DFT results

Within harmonic transition-state theory on r²SCAN+rVV10//rev-vdW-DF2, the reaction Mo(Cp)* + O* → Mo* + cyclo[CH(O)CHCHCHCH]* on Mo(111) (remark: the same calculation in rev-vdW-DF2 missed its lab check on barriers; a lower path, on which other bonds change too, may exist; only an estimate, as no saddle converged) is found to have a log10 of the forward rate constant in s⁻¹ (200 °C, per site at unit coverages) of -25.2, a log10 of the forward rate constant in s⁻¹ (300 °C, per site at unit coverages) of -18.5, a log10 of the forward rate constant in s⁻¹ (400 °C, per site at unit coverages) of -13.9 and a log10 of the backward rate constant in s⁻¹ (300 °C, per site at unit coverages) of 0.4.
the reaction CH3NCHO* + O* → CH3NCO* + OH* on Cu(111) was studied in harmonic transition-state theory on r²SCAN+rVV10//rev-vdW-DF2 (remark: the same calculation in rev-vdW-DF2 missed its lab check on barriers), where its log10 of the forward rate constant in s⁻¹ (200 °C, per site at unit coverages) equals -2.0, its log10 of the forward rate constant in s⁻¹ (300 °C, per site at unit coverages) equals 0.7, its log10 of the forward rate constant in s⁻¹ (400 °C, per site at unit coverages) equals 2.6 and its log10 of the backward rate constant in s⁻¹ (300 °C, per site at unit coverages) equals 2.3.
the decomposition SiHI₂* → SiI₂* + H* over Si-terminated PtSi(011), indexed with b < a < c was studied in harmonic transition-state theory on RPBE//rev-vdW-DF2, where its log10 of the forward rate constant in s⁻¹ (200 °C) equals 5.0, its log10 of the forward rate constant in s⁻¹ (300 °C) equals 6.5, its log10 of the forward rate constant in s⁻¹ (400 °C) equals 7.5 and its log10 of the backward rate constant in s⁻¹ (300 °C, per site at unit coverages) equals 5.2.
Within harmonic transition-state theory on optB88-vdW//rev-vdW-DF2, Al(CH₃)Cl₂* dissociation into AlCl₂* and CH₃* on the Al/Ni-terminated NiAl(110) surface (remark: the same calculation in rev-vdW-DF2 missed its lab check on barriers) is found to have a log10 of the forward rate constant in s⁻¹ (200 °C) of 4.8, a log10 of the forward rate constant in s⁻¹ (300 °C) of 6.2, a log10 of the forward rate constant in s⁻¹ (400 °C) of 7.1, a log10 of the backward rate constant in s⁻¹ (300 °C, per site at unit coverages) of 11.4 and a log10 of the reaction probability per collision from the gas (300 °C) of 0.0.